First-principles data

With GGA-PBEsol, we obtain for Al3NPSb [P3m1] (remark: without LO-TO splitting) a maximum zone-center phonon frequency (no LO-TO splitting) of 637 cm⁻¹.
Calculations on KBiW2O8 [I-4] with MACE-MPA-0 (machine-learned potential) (remark: without LO-TO splitting) yield a maximum zone-center phonon frequency (no LO-TO splitting) of 849 cm⁻¹.
With GGA-PBEsol, we obtain for Y2In2AlN5 [R-3m] (remark: without LO-TO splitting) a maximum zone-center phonon frequency (no LO-TO splitting) of 622 cm⁻¹.
Calculations on orthorhombic Pb4ZnS4Te [Imm2, orthorhombic] with r²SCAN (remark: without LO-TO splitting) yield a maximum zone-center phonon frequency (no LO-TO splitting) of 251 cm⁻¹.
With HSE, we obtain for orthorhombic MgPt5 [Cmmm, orthorhombic] (+1.5% [100] uniaxial strain) (remark: without LO-TO splitting) a maximum zone-center phonon frequency (no LO-TO splitting) of 289 cm⁻¹.
With r²SCAN, we obtain for trigonal GeSi10C [P3m1, trigonal] (+1.5% biaxial strain parallel to (11-20)) (remark: without LO-TO splitting) a maximum zone-center phonon frequency (no LO-TO splitting) of 719 cm⁻¹.
With DFT-LDA, we obtain for tetragonal CuGa3As2Se2 [P-4m2, tetragonal] (remark: without LO-TO splitting) a maximum zone-center phonon frequency (no LO-TO splitting) of 281 cm⁻¹.
Calculations on cubic NaMgRhH6 [F-43m, cubic] with MACE-MPA-0 (machine-learned potential) (remark: without LO-TO splitting) yield a maximum zone-center phonon frequency (no LO-TO splitting) of 1886 cm⁻¹.